Computed values

We ran r2SCAN+U on Sr7BiW16O48 [P1, #1] and found that its shear modulus is 41 GPa and its modulus of elasticity in tension is 107 GPa. When cubic silver molybdate is calculated with DFT (r2SCAN), the shear modulus is 11 GPa and the modulus of elasticity in tension is 32 GPa.